crystal, space group, functional, ΔHf [eV per atom]
tetragonal TiNb2Ge2, #127, PET-MAD-S 1.6 (machine-learned potential), -0.6